First-principles data

interstitial H near the interface of HfO2/SiO2 on Si0.75Ge0.25(001) strained to Si, 0.7 Å into the amorphous SiO2 from interface 4, the lower (001) face of Si0.75Ge0.25 against SiO2, bonded to 1 O at charge +1, bonded to 1 Si at charge -1, Fermi level at the VBM of Si0.75Ge0.25, against H2 molecules
functional: HISS
remark: one site in one model; the defect moves or rebonds away from this site; not checked against measurements
formation energy of the 0 charge state: 1.43 eV

CCHCHC(CH)CHC adsorbed on Ru(0001)
functional: r2SCAN+rVV10//rev-vdW-DF2
remark: the same calculation in rev-vdW-DF2 missed its lab check
reaction energy of formation from gaseous CH4 and gaseous H2: 6.86 eV

SiF2N(CH3)2 bound to the silicon-terminated (10-11) face of hexagonal-phase MoSi2
functional: RPBE//rev-vdW-DF2
remark: the same calculation in rev-vdW-DF2 missed its lab check
E_form relative to CH4, NH3, SiH4, HF and H2 gases: -0.57 eV

missing O atom near the interface of amorphous Al2O3 with amorphous InGa3Zn2O8, 1.1 Å from interface 1 in a-InGa3Zn2O8, coordinated by 2 Ga and 1 In, EF at the a-InGa3Zn2O8 VBM, chemical potential referenced to O2 molecules
functional: r²SCAN
remark: one site in one model; a lower structure may be missing; not checked against measurements
formation energy of the +2 charge state: -0.75 eV

amorphous InGaZnO4 containing an O_i defect, at a site where it rests at charge 0 as a peroxide ion, with O bonded to Ga at 1.84 Å, In at 2.18 Å, and O bonded to Zn at 1.98 Å, Zn at 2.02 Å, Fermi level at the conduction band minimum, against ½O2
functional: r²SCAN
remark: a learned potential made the glass; not checked against measurements, and a related check on crystals missed; one site in one model
energy required to form the defect in charge state 0: 0.92 eV
energy required to form the defect in charge state -2: -0.83 eV

atomic oxygen adsorbed on iridium (111) with PF3 preadsorbed at 2.9 per nm², 1.03 nm² surface supercell
functional: optB88-vdW//rev-vdW-DF2
remark: the same calculation in rev-vdW-DF2 missed its lab check on clean surfaces
reaction energy of formation from gaseous H2O and gaseous H2: 0.47 eV
change in E_ads with respect to the pristine surface (positive = less strongly bound): 0.07 eV

SiN adsorbed on Al/Co-terminated CoAl(110)
functional: r2SCAN+rVV10//rev-vdW-DF2
remark: the same calculation in rev-vdW-DF2 missed its lab check; the slab's lower magnetic state isn't used
formation energy (gas-phase references: NH3, SiH4, H2): -0.42 eV

Mo(CO) adsorbed on Mo(111)
functional: RPBE//rev-vdW-DF2
remark: the same calculation in rev-vdW-DF2 missed its lab check
E_f (vs. Mo(s), CH4(g), H2O(g), H2(g)): 1.70 eV

interstitial N2 in amorphous Ga-Zn-O (Ga:Zn = 1:5), EF = EC, N2 gas reference, site bordering a void, molecular N2 for q = 0, one N without metal bonds, the other with N–Zn bond length 2.45 Å
functional: HSE
remark: a learned potential made the glass; not checked against measurements; without dispersion; one site in one model
energy required to form the defect in charge state 0: 0.57 eV

CH3CHCH3* on Co/Si-terminated CoSi(100)
functional: r2SCAN+rVV10//rev-vdW-DF2
remark: the same calculation in rev-vdW-DF2 missed its lab check; the slab's lower magnetic state isn't used
reaction energy of formation from gaseous CH4 and gaseous H2: 1.41 eV

AlFI* on Al/Ni-terminated NiAl(110)
functional: optB88-vdW//rev-vdW-DF2
remark: the same calculation in rev-vdW-DF2 missed its lab check
E_f (vs. Al(s), HF(g), HI(g), H2(g)): -3.90 eV

CH2OH(ads) on the mixed Si–Ti termination of C54-TiSi2(131) (unit cell edges a < b < c)
functional: r2SCAN+rVV10//rev-vdW-DF2
remark: the same calculation in rev-vdW-DF2 missed its lab check
formation energy (gas-phase references: CH4, H2O, H2): 0.47 eV

Al(CH3)Cl adsorbed on Co(0001)
functional: r2SCAN+rVV10//rev-vdW-DF2
remark: the same calculation in rev-vdW-DF2 missed its lab check; some starts fell apart, so it may be short-lived
E_f (vs. Al(s), CH4(g), HCl(g), H2(g)): -1.92 eV

N_O in amorphous Ga-Zn oxide (Ga:Zn = 1:1), O site originally coordinated by three Ga at 1.88, 1.88 and 1.97 Å, Fermi level at the CBM, relative to ½N2 and ½O2
functional: HSE
remark: a learned potential made the glass; not checked against measurements, and a related check on crystals missed; a single hole may be bound too weakly; one site in one model
energy required to form the defect in charge state 0: 4.37 eV

CH3C(C)NH adsorbate on Rh(111)
functional: rev-vdW-DF2
remark: this method missed its lab check
formation energy (gas-phase references: CH4, NH3, H2): 2.69 eV

Al(CH3)2ClI/θ-CuAl2(001) (Al termination, Cl precoverage 8.2 nm⁻²), 1.46 nm² surface supercell
functional: rev-vdW-DF2
remark: this method missed its lab check on clean surfaces; the surface itself rearranges; the layer rearranges into a higher form than its reference, and a lower one may exist
formation energy w.r.t. Al(s) + CH4(g) + HCl(g) + HI(g) + H2(g): -1.36 eV
change in E_ads with respect to the pristine surface (positive = less strongly bound): 1.40 eV

interstitial hydrogen in amorphous indium gallium zinc oxide (In:Ga:Zn = 2:2:1), mean over 3 sites with 1 In around the site, Fermi level at the conduction band minimum, against ½H2
functional: HSE
remark: a learned potential made the glass; not checked against measurements
energy of formation at charge -1, taking only the hydride form for charge -1: 1.09 eV

a-InGaZnO (In:Ga:Zn = 2:3:1) with one O atom replaced by N, O site originally coordinated by two Ga (1.87, 2.04 Å) and two In (2.26, 2.41 Å), Fermi level at the CBM, relative to ½N2 and ½O2
functional: HSE
remark: a learned potential made the glass; not checked against measurements, and a related check on crystals missed; one site in one model; may include the glass's own relaxation
energy required to form the defect in charge state +1: 6.02 eV
energy required to form the defect in charge state -1: 3.52 eV

CHCHCHCHCCHC adsorbate on Ni(111)
functional: RPBE//rev-vdW-DF2
remark: the same calculation in rev-vdW-DF2 missed its lab check
reaction energy of formation from gaseous CH4 and gaseous H2: 10.25 eV

interstitial hydrogen close to the interface of nitridated SiO2 on the polar faces of 4H-SiC, 4.9 Å into the 4H-SiC from interface 1, the Si face, (0001), of 4H-SiC against nitrided SiO2, bonded to 1 C + 1 Si at charge +1, bonded to 4 Si at charge -1, Fermi level at the VBM of 4H-SiC, against H2 molecules
functional: r²SCAN
remark: one site in one model; not checked against measurements
formation energy of the +1 charge state: 1.01 eV
formation energy of the 0 charge state: 2.95 eV

interstitial N2 in amorphous In-Ga-O (In:Ga = 2:1), void-adjacent site where it sits as molecular N2 in charge state 0, neither N bonded to a metal, EF at the CBM, relative to N2 gas
functional: HSE
remark: a learned potential made the glass; not checked against measurements; without dispersion; one site in one model
energy required to form the defect in charge state 0: 1.95 eV

missing O atom near the interface of amorphous HfO2 with amorphous Al2O3, 4.1 Å into a-HfO2 from interface 2, 3 Hf neighbors (EF = E_VBM of a-HfO2, μ set by O2 molecules)
functional: HISS
remark: one site in one model; not checked against measurements
formation energy of the +1 charge state: 1.19 eV
formation energy of the 0 charge state: 6.70 eV

Rh(CH3C(O)CHC(CH2)O)(CO)2 adsorbed on Si-terminated MnP-type RhSi(011) (axes b < a < c)
functional: optB88-vdW//rev-vdW-DF2
remark: the same calculation in rev-vdW-DF2 missed its lab check
E_f (vs. Rh(s), CH4(g), H2O(g), H2(g)): 6.56 eV

a-InGaZnO (In:Ga:Zn = 3:2:1) with one O atom replaced by N, O site originally coordinated by two Ga (1.98, 2.11 Å) and two In (2.12, 2.19 Å), Fermi level at the CBM, relative to ½N2 and ½O2
functional: HISS
remark: a learned potential made the glass; not checked against measurements, and a related check on crystals missed; a single hole may be bound too weakly; one site in one model
energy required to form the defect in charge state 0: 4.96 eV

CNH* on N/Ti-terminated TiN(100)
functional: RPBE//rev-vdW-DF2
remark: the same calculation in rev-vdW-DF2 missed its lab check
formation energy (gas-phase references: CH4, NH3, H2): 3.47 eV

adsorbed cyclo[CCHCHCHCHCH] on the Al-terminated RuAl(100) surface
functional: r2SCAN+rVV10//rev-vdW-DF2
remark: the same calculation in rev-vdW-DF2 missed its lab check
reaction energy of formation from gaseous CH4 and gaseous H2: 7.11 eV

missing O atom near the interface of amorphous HfO2 with amorphous InGaZnO4, 5.2 Å from interface 2 in a-InGaZnO4, coordinated by 1 Ga and 2 In, EF at the a-InGaZnO4 VBM, chemical potential referenced to O2 molecules
functional: HSE
remark: one site in one model; not checked against measurements
formation energy of the 0 charge state: 3.36 eV

CH3NH* on Si/Ti-terminated Ti5Si3(0001)
functional: RPBE//rev-vdW-DF2
remark: the same calculation in rev-vdW-DF2 missed its lab check; its magnetic state may differ from rev-vdW-DF2's; the program warned about an electronic state
formation energy (gas-phase references: CH4, NH3, H2): 0.21 eV

O vacancy occupied by two H in amorphous Ga-Zn oxide with Ga:Zn = 5:1, site-averaged, Fermi level at the conduction band minimum (n-type limit), ½O2 and ½H2 references
functional: HSE
remark: a learned potential made the glass; not checked against measurements
energy required to form the defect in charge state +2: 4.31 eV
energy required to form the defect in charge state 0: 4.06 eV

CH3CCH3 adsorbed on Si-terminated t-WSi2(112)
functional: r2SCAN+rVV10//rev-vdW-DF2
remark: the same calculation in rev-vdW-DF2 missed its lab check
reaction energy of formation from gaseous CH4 and gaseous H2: 2.03 eV

N on O's site in amorphous In-Zn oxide (In:Zn = 1:5), at an O site originally bonded to Zn at 1.96 Å, Zn at 1.98 Å, Zn at 2.00 Å, In at 2.23 Å, Fermi level at the conduction band minimum, against ½N2 and ½O2
functional: DD-PBE0
remark: a learned potential made the glass; not checked against measurements, and a related check on crystals missed; one site in one model
energy required to form the defect in charge state +1: 5.90 eV
energy required to form the defect in charge state -1: 3.77 eV

interstitial oxygen in amorphous indium gallium zinc oxide (In:Ga:Zn = 1:3:2), at a site where it rests at charge 0 as a peroxide ion, with O bonded to Ga at 1.96 Å, Zn at 2.13 Å, and O bonded to Ga at 1.94 Å, Ga at 2.19 Å, Fermi level at the conduction band minimum, against ½O2
functional: HISS
remark: a learned potential made the glass; not checked against measurements, and a related check on crystals missed; a single hole may be bound too weakly; one site in one model
energy required to form the defect in charge state -1: -0.23 eV